Calculated properties

[HLE17] MnPdTe4 (space group No. 12), (010) facet, film 8.0 angstroms in thickness: vacuum work function = 5.77 eV
[PBEsol] Mo5Nb4Ti (space group No. 123), (101) facet, film 12.5 angstroms in thickness: vacuum work function = 3.90 eV
[optB86b-vdW] AgCuSn (space group No. 216), (110) facet, film 10.7 angstroms in thickness: vacuum work function = 4.63 eV
[PBEsol] HfPtSi2 (space group No. 31), (010) facet, film 17.1 angstroms in thickness: vacuum work function = 3.81 eV
[HSE06] Co5Ga4Mn (space group No. 123), (110) facet, film 6.0 angstroms in thickness (remark: doubtful): vacuum work function = 4.47 eV
[LDA] BaPdAg2 (space group R-3m), (10-10) surface, 8.0 Å film (remark: doubtful: the cells may differ in a second way, such as a distortion that only some of them made, so their differences needn't come from the stated change): vacuum work function = 3.57 eV
[HSE06] HfMoGe (space group Pnma), (100) surface, 10.4 Å film: vacuum work function = 3.13 eV
[optB88-vdW] θ-TaN (space group P-6m2), (11-20) surface, 8.8 Å film: vacuum work function = 4.73 eV; vs lab value: TaN (phase not stated): work function 4.3 eV (film, approximate, gate metal)
[LDA] SnTiNb2S8 (space group Cm), sheet, 1 layer: vacuum work function = 5.88 eV
[HSE06] Ge3Ir2Ti3 (space group No. 189), (10-10) facet, film 18.3 angstroms in thickness: vacuum work function = 4.69 eV
[r²SCAN] CoGa3Sc3Sn2 (space group No. 189), (10-10) facet, film 18.0 angstroms in thickness: vacuum work function = 3.95 eV
[PBEsol] Fe2PtAu, (110) film, about 8 Å thick: vacuum work function = 5.02 eV
[r²SCAN+rVV10] C2HfIn2V3 (space group No. 156), (11-20) facet, film 6.1 angstroms in thickness: vacuum work function = 3.80 eV
[PBEsol] B2BaIrRh (space group No. 119), (100) facet, film 3.9 angstroms in thickness: vacuum work function = 4.44 eV
[r²SCAN+SOC] Ta2W (space group I4/mmm), (001) surface, 4.9 Å film: vacuum work function = 3.62 eV
[r²SCAN] CoGeZr (space group No. 62), (001) facet, film 14.3 angstroms in thickness: vacuum work function = 3.40 eV